First-principles data

1. ordered Ba0.5Sr0.5Cd2InGa (Amm2): HSE bulk modulus 43 GPa
2. CdNaKTe2 (I-4m2): HSE density 4.158 g/cm^3, mean nearest-neighbour distance 3.150 Å, length of lattice vector a 4.724 Å, cell length c 15.38 Å, average distance from the Cd site to its 8 nearest neighbors 3.148 Å
3. InBN2 (P-4m2), at 3 GPa: GGA-PBEsol frequency of the lowest Γ-point optical mode (negative values denote imaginary frequencies) 244.8 cm⁻¹
4. beta-cobalt pyroarsenate, at 5 GPa: GGA-PBEsol total magnetic moment per atom 0.55 μB per atom
5. PdCu4 (I4/m), +0.75% uniaxial strain along [001]: GGA-PBEsol (remark: without LO-TO splitting) highest phonon wavenumber at q = 0 (without LO–TO splitting) 232 cm⁻¹
6. BiAgOSe (P4/nmm): GGA-PBEsol single-crystal elastic constant C13 57.86 GPa, single-crystal elastic constant C33 100.5 GPa, single-crystal elastic constant C44 36.04 GPa, ν_VRH 0.306, longitudinal wave velocity of the polycrystalline aggregate 3.793 km/s, transverse sound velocity v_t of the polycrystalline aggregate 2.004 km/s
7. Nb6VAl (Pm-3): r²SCAN electron-phonon coupling constant λ 0.501, mean free path l_e of conduction electrons at room temperature 2.298 nm
8. C54 TiGe2 (Fddd), -0.5% uniaxial strain along [001]: LDA density of states within about 0.2 eV of the Fermi energy 0.366 states/eV per atom, E(ε) − E(0) 0.253 meV per atom, uniaxial stress (+ tensile, − compressive) -1.526 GPa
9. NbB4 (Immm): PET-OMat-S (machine-learned potential) VRH shear modulus G 174.7 GPa, polycrystalline Young's modulus (Hill) 417.9 GPa, ν_VRH 0.196, longitudinal wave velocity of the polycrystalline aggregate 9.708 km/s, transverse sound velocity v_t of the polycrystalline aggregate 5.970 km/s, Debye temperature derived from elastic moduli 935.2 K
10. Cd2Hg2ZnSe5 (Cm), +1.5% biaxial strain in the (001) plane: PET-OMAD-S (machine-learned potential) frequency of the lowest Γ-point optical mode (negative values denote imaginary frequencies) 23.01 cm⁻¹
11. Al7As2Sb5 (R3m), -1% uniaxial strain along [11-20]: HSE calculated band-gap energy 1.09 eV
12. LaAuGa6 (P4/mmm): GGA-PBEsol resistivity ρ at 300 K 19.6 uOhm cm
13. SnHf2Mg (P4/mmm): r²SCAN density of states within about 0.2 eV of the Fermi energy 0.700 states/eV per atom, Fermi-surface average of v_F 4.846 10⁵ m/s, Drude plasma energy ħω_p averaged over directions 5.067 eV, Drude ħω_p (ab-plane component) 5.414 eV, ħω_p,c 4.288 eV, directionally averaged resistivity–mean free path product 11.11 10⁻¹⁶ Ω m²
14. HfCu2BaS4 (I222), +2.4% uniaxial strain along [100]: r²SCAN frequency of the lowest Γ-point optical mode (negative values denote imaginary frequencies) 24.34 cm⁻¹, one-third of the trace of the high-frequency dielectric tensor 5.851, zero-frequency electronic refractive index (directional average) 2.419
15. Al2Ta3Zr (Fmm2), on the lattice of ZrTa3Ga2: HSE density of states within about 0.2 eV of the Fermi energy 0.362 states/eV per atom
16. Au3Zr2Cd (P4/mmm): GGA-PBEsol frequency of the lowest Γ-point optical mode (negative values denote imaginary frequencies) 52.91 cm⁻¹